According to vdW-DF2, Hf(OiPr)4 adsorbed on bare Co(0001) (associative (non-dissociative) adsorption at 0.68 nm⁻²) has a shortest bond length between an Hf atom of the adsorbate and an Co atom of the surface of 3.06 Å.